Simulation summary

When trigonal In$_3$SbPAs [P3m1, No. 156] is calculated with MS2, the theoretical energy band gap is 0.00 eV. When O3-type NaCrS2 [R-3m] is calculated with DFT-PBE, the theoretical energy band gap is 1.13 eV. We ran HSE06@PBE on the (010) face of orthorhombic SiGe [Pmm2, No. 25] (d$_{slab}$ = 21.8 Å, hydrogen termination) and found that its theoretical energy band gap is 1.36 eV. Experimentally, Si0.5Ge0.5 (alloy, amorphous) has an optical gap of 1.45 eV (film, hydrogenated a-Si,Ge:H, about 50 at.% Ge, glow discharge, Tauc plot). We ran LAK on the (100) face of tetragonal gallium aluminum arsenide Ga$_2$AlAs$_3$ [I$\bar{4}$m2, No. 119] (6.1 Å slab) and found that its theoretical energy band gap is 0.76 eV.